CdBe4Se5 in I-4m2 was studied in GGA-PBEsol, where its mean electron effective mass equals 0.34 electron masses.

tetragonal perovskite lead titanium oxide ((110) biaxial strain, ε = -1.6%) was studied in PBE+U (remark: doubtful), where its mean electron effective mass equals 0.90 electron masses.

AlB5N6 in R3 (at 2 GPa) was studied in GFN1-xTB (tight binding) (remark: doubtful), where its mean electron effective mass equals 2.15 electron masses.

Within GGA-PBE, Sr₂PbZr₃O₉ in No. 123 (P = 4 GPa) is found to have a mean electron effective mass of 0.85 electron masses.

Within r2SCAN+rVV10, CsKY2Cd2N4 in I-42m (+1.6% biaxial strain in the (001) plane, other dimensions held) is found to have a mean electron effective mass of 0.25 electron masses.

GeSi2O6 in C2/c was studied in GGA-PBEsol, where its mean electron effective mass equals 0.50 electron masses.

LiCuHBr in No. 160 was studied in GGA-PBE, where its mean electron effective mass equals 0.28 electron masses.

Within GFN1-xTB (tight binding), GaB₇N₈ in No. 44 is found to have a mean electron effective mass of 0.96 electron masses.

magnesium metavanadate (MgV₂O₆) in No. 12 was studied in GGA-PBE (remark: doubtful), where its mean electron effective mass equals 2.81 electron masses.

Within GGA-PBEsol, zinc(II) sulfide (ZnS) in No. 186 is found to have a mean electron effective mass of 0.17 electron masses. In experiments on ZnS (phase not stated), the electron mass is 0.28 m_e (300 K).

LuYTa₂O₈ in No. 5 was studied in GGA-PBEsol (remark: doubtful), where its mean electron effective mass equals 1.40 electron masses.

Ge₃Si₃N₈ in No. 174 was studied in r²SCAN, where its mean electron effective mass equals 0.36 electron masses.

BaSrZr₂O₆ in No. 225 ((001) biaxial strain, ε = -2.4%) was studied in GGA-PBEsol, where its mean electron effective mass equals 0.46 electron masses.

wurtzite GaP in P63mc was studied in PBE+D3(BJ), where its mean electron effective mass equals 0.18 electron masses. In experiments on GaP (F-43m), the electron mass is 0.34 m_e (300 K, optical).

Within GGA-PBEsol, C₅SiN₈ in No. 82 is found to have a mean electron effective mass of 0.61 electron masses.

ScCdInO₄ in No. 160 was studied in GGA-PBE, where its mean electron effective mass equals 0.24 electron masses.

Within DFT-LDA, Al₃As₂Sb in No. 119 (remark: doubtful) is found to have a mean electron effective mass of 0.39 electron masses.

Within GGA-PBE, Cs₂SnCl₃I₃ in No. 160 is found to have a mean electron effective mass of 0.38 electron masses.

Within GGA-PBEsol, Li₄MoCrO₈ in No. 38 (remark: doubtful) is found to have a mean electron effective mass of 5.60 electron masses.

W₄S₃Se₅ in No. 6 (shear strain of +2.4% between the [010] and [001] directions) was studied in GFN1-xTB (tight binding) (remark: doubtful), where its mean electron effective mass equals 0.65 electron masses.

Li₂VNbO₆ in No. 225 was studied in r²SCAN (remark: doubtful), where its mean electron effective mass equals 0.44 electron masses.

Within GGA-PBE, omeiite (OsAs₂) in No. 58 is found to have a mean electron effective mass of 0.33 electron masses.

Within GGA-PBEsol, YSc2InN4 in Pmm2 (+2% biaxial strain in the (001) plane) is found to have a mean electron effective mass of 0.26 electron masses.

Within TASK, rocksalt strontium sulphide in No. 225 is found to have a mean electron effective mass of 0.43 electron masses.

Within GGA-PBE, Sc₄InN₅ in No. 166 is found to have a mean electron effective mass of 0.37 electron masses.

Ta₃SbO₁₀ in No. 25 was studied in optB88-vdW, where its mean electron effective mass equals 0.61 electron masses.

SiGeO₄ in No. 1 was studied in GGA-PBE, where its mean electron effective mass equals 0.81 electron masses.

Within mBJ, CaZrO3 in P4mm is found to have a mean electron effective mass of 0.83 electron masses.

Within GGA-PBEsol, SnZnO2 in P4/nmm is found to have a mean electron effective mass of 0.38 electron masses.

Within GGA-PBE, Pb₂F₂ClBr in No. 99 (+3% [100] uniaxial strain) is found to have a mean electron effective mass of 0.45 electron masses.

Within GGA-PBEsol, HfWO₅ in No. 26 (remark: doubtful) is found to have a mean electron effective mass of 0.96 electron masses.

Within revPBE+D3(BJ), Al₂PAs in No. 31 (cell parameters taken from Ga₂PAs) (remark: doubtful) is found to have a mean electron effective mass of 0.32 electron masses.